First-principles data

LAK gives the O site occupied by F in a stack of amorphous SiO2 between two Ru(0001) contacts with an extra 1.1 O per nm² (interface 1, a-SiO2 side, 10.4 Å from the electrode's surface plane, site bonded to 2 Si, 10.5×10¹³ /cm²) (remark: one site in one model; the defect moves or rebonds away from this site; a lone defect's would differ; not checked against measurements) an E_f(E_F,electrode) relative to molecular F2 and molecular O2 of 2.09 eV.